Crystal	Symmetry	Theory	Remark	Result	observed
PdCrO2	R-3m, No. 166	DFT-r2SCAN	-	shear modulus 72 GPa; Young's modulus 192 GPa	-
MgAg(100) [Pm-3m]/La2SiO5(100) [P21/c] junction	-	r2SCAN+rVV10	-	shortest distance across 2.02 Å; interface dipole 2.26 eV	-
Pt(111) [Fm-3m]/HfO2(101) [P42/nmc] interface	-	r2SCAN+rVV10 with HSE06 band edges	this method failed a lab check: a barrier's change between two metals on one substrate	electron barrier 3.27 eV; hole barrier 3.03 eV	Pt on HfO2: Schottky barrier for electrons 3.3 eV (film, from band gap minus valence band offset, XPS), Schottky barrier for holes 2.8 eV (film, valence band top relative to Pt Fermi level, XPS)
K(110)/Al-ended LiAlO2(101) (γ-LiAlO2 type) stack	-	r2SCAN+rVV10	this method failed a lab check: a work of adhesion's change between two substrates	work of separation 1.06 J/m²; work of adhesion (at most twice the metal's surface energy) 0.265 J/m²; contact angle 0 degrees	-
Sn0.125Ge0.875/Sn0.09375Si0.90625 heterojunction (substrate: Ge0.98438Sn0.01562(001))	-	HSE06 + SOC	-	electron barrier from the first layer into the second -0.505 eV; hole barrier from the first layer into the second 0.645 eV; theoretical first layer's gap 0.382 eV; theoretical second layer's gap 0.522 eV	-
PtCoO2(0001) [R-3m]/BaCu2O2(100) [I41/amd] interface	-	r2SCAN+rVV10 with HSE06 band edges	this method failed a lab check: a barrier's change between two metals on one substrate	electron barrier 1.15 eV; hole barrier 1.44 eV	-
In2Si2O7(110) [C2/m] on a Hf2N2S(01-11) [P-3m1] substrate	-	r2SCAN+rVV10 with HSE06 band edges	-	valence offset (film less substrate) -3.52 eV; conduction offset (film less substrate) -0.494 eV	-
R-3m HgIn(01-12) on F-43m AlSb(110)	-	r2SCAN+rVV10 with HSE06 band edges	this method failed a lab check: a barrier's change between two metals on one substrate	electron barrier 1.06 eV; hole barrier 0.497 eV	-
Fd-3m TiW(111) [bcc (111)] on P4/nmm LaCuOSe(100)	-	r2SCAN+rVV10 with HSE06 band edges	this method failed a lab check: a barrier's change between two metals on one substrate	electron barrier 1.25 eV; hole barrier 1.37 eV	-
P63/mmc La(0001) on Pnnm Bi2O2S(110)	-	r2SCAN+rVV10	this method failed a lab check: work of separation	work of separation 2.76 J/m²	-
Hf(10-10) [P63/mmc]/AlGaN2(010) [Pmc21] [wurtzite (10-10)] junction	-	r2SCAN+rVV10	this method failed a lab check: work of separation	work of separation 4.30 J/m²	-
WTe2 on In2Se3-oct	-	HSE06 with r2SCAN's spin-orbit shift	unreliable, as it has next to no gap	theoretical lower sheet's gap 1.50 eV; theoretical upper sheet's gap 1.14 eV	-
P21/m HfTe3(001) on P4/nmm PrSF(001)	-	r2SCAN+rVV10	-	shortest distance across 3.73 Å; interface dipole -0.566 eV	-
Au(111) on Hf-ended SrHfO3(101) (orthorhombic perovskite structure)	-	r2SCAN+rVV10 with HSE06 band edges	-	electron barrier 3.32 eV	-
I4/mcm Ta5Ge3(110) on P3121 GaAsO4(01-12)	-	r2SCAN+rVV10	this method failed a lab check: work of separation	work of separation 3.41 J/m²	-
FePt(101) [P4/mmm]/Sr3P2O8(0001) [R-3m] interface	-	r2SCAN+rVV10 with HSE06 band edges	this method failed a lab check: a barrier's change between two metals on one substrate	electron barrier 3.37 eV; hole barrier 4.16 eV	-